Task: estimate the r2SCAN+rVV10, from the optical spectrum result for HgI4 (space group #15).
Answer: plasma energy of the free electrons 4.25 eV